DFT results

compound; symmetry; case; functional; result; expt.
copper germanium telluride (Cu2GeTe3); Imm2, orthorhombic; -; r2SCAN, with independent particles; "film's extinction coefficient k at 248 nm 1.87; film's refractive index n at 248 nm 2.08"; -
Ga2BiP; I-42d, tetragonal; -; r2SCAN; "density 6.22 g/cm³; energy above competing phases 60 meV/atom; cohesive energy 3.05 eV/atom"; -
Ca3PbS4; R-3m, rhombohedral; -; perturbation theory for the dielectric response (r2SCAN); electronic permittivity behind the polarons 5.66; -
Sr5Si7; P2_1/m, monoclinic; -; r2SCAN+rVV10; volume 25.1 Å³ per atom; -
Mg2InSbN4; Pmn21; -; Boltzmann equation in r2SCAN; "share of the lattice thermal conductivity that is tunnelling between modes at 300 K by the Boltzmann equation in r2SCAN 0.24 %; ratio of the best direction's lattice thermal conductivity to the worst's at 300 K by the Boltzmann equation in r2SCAN 1.64; lattice thermal conductivity in its worst direction at 300 K by the Boltzmann equation in r2SCAN 37.24 W/(m K); mean width of the phonons, as a share of their frequency, at 300 K by the Boltzmann equation in r2SCAN 0.43 %; mean lattice thermal conductivity at 300 K by the Boltzmann equation in r2SCAN 48.78 W/(m K); mean lattice thermal conductivity in r2SCAN at 300 K in grains of 20 nm 6.51 W/(m K)"; -
quaternary Heusler MnCoNiSn; F-43m, cubic; -; PBEsol, Reuss's bound at 300 K; Reuss bulk modulus at 300 K by PBEsol 161.4 GPa; -
vacancy-ordered double perovskite cesium hexachlorotungstate(IV); -; -; time-dependent LDA; main peak of electron energy loss by TDDFT 22.8 eV; -
AlS; P63/mmc; -; r2SCAN+rVV10; "free path beyond which half of the heat is carried at 300 K by the Boltzmann equation in r2SCAN 116.4 nm; mean lattice thermal conductivity with one isotope of each element at 300 K by the Boltzmann equation in r2SCAN 40.38 W/(m K); share of the heat-carrying phonons' scattering that is by four-phonon collisions at 300 K by the Boltzmann equation in r2SCAN 10.9 %"; -
Na2Sr3Pd; Cmmm, orthorhombic; -; r2SCAN; "product of λ and the phonons' mean square energy in r2SCAN, with any correction for spin-orbit coupling 13 meV²; logarithmic mean energy of the phonons that couple in r2SCAN, with any correction for spin-orbit coupling 7.0 meV"; -
La6MoO12; R-3; (10-10) surface; r2SCAN; surface energy 0.82 J/m²; -
AgGaTeSe; Cc, monoclinic; -; r2SCAN+rVV10; "density 5.86 g/cm³; energy above competing phases 12 meV/atom; cohesive energy 3.25 eV/atom"; -
Li5Cu2Fe5O12; C2, monoclinic; -; r2SCAN+U+rVV10; calculated band gap 1.54 eV; -
KNOF2; Pnma; -; r2SCAN+rVV10; "density 2.37 g/cm³; energy above competing phases -16 meV/atom; cohesive energy 3.56 eV/atom"; -
tetragonal cesium azide; -; -; r2SCAN; magnetic moment 0.00 μB per atom; -
SrTiN2; P4/nmm; -; G0W0@r2SCAN (with r2SCAN's spin-orbit coupling added); "calculated least direct gap by G0W0 with spin-orbit coupling 2.07 eV; calculated excess of the least direct gap over the band gap by G0W0 with spin-orbit coupling 0.02 eV"; -
Mg2IrAl; P6_3/mmc, hexagonal; -; r2SCAN; volume 17.4 Å³ per atom; -
HgBiP; P3m1, trigonal; -; optB86b-vdW; formation energy 0.12 eV per atom; -
Sc4GaS3; I4/mmm, tetragonal; -; r2SCAN; "product of λ and the phonons' mean square energy in r2SCAN, with any correction for spin-orbit coupling 163 meV²; logarithmic mean energy of the phonons that couple 24.7 meV"; -
YAG garnet; -; -; r2SCAN; bulk modulus 187 GPa; bulk modulus 186 GPa (garnet)
Sn5Se7; C2/m, monoclinic; (100) facet; r2SCAN; surface energy 0.14 J/m²; -
Y3TaN4; Cmmm, orthorhombic; -; r2SCAN; volume 13.2 Å³ per atom; -
Cu12Al3Si; P4/mmm; -; r2SCAN; "highest vibration at Γ, without the longitudinal shift 305 cm⁻¹; lowest optical vibration 77 cm⁻¹; root-mean-square frequency of the vibrations 200.7 cm⁻¹"; -
lithium digermanate (Li2Ge2O5); Ccc2, orthorhombic; -; HSE06; magnetic moment 0.00 μB per atom; -
Ga3S4; Fd-3m, cubic; -; r2SCAN; "spread of the superconducting gap over the Fermi surface in r2SCAN, with any correction for spin-orbit coupling 36 %; London penetration depth without defects in r2SCAN, with any correction for spin-orbit coupling 58 nm; coherence length without defects in r2SCAN, with any correction for spin-orbit coupling 400 nm; product of λ and the phonons' mean square energy in r2SCAN, with any correction for spin-orbit coupling 320 meV²; logarithmic mean energy of the phonons that couple in r2SCAN, with any correction for spin-orbit coupling 17.7 meV; depairing current density without defects 7.4 MA/cm²"; -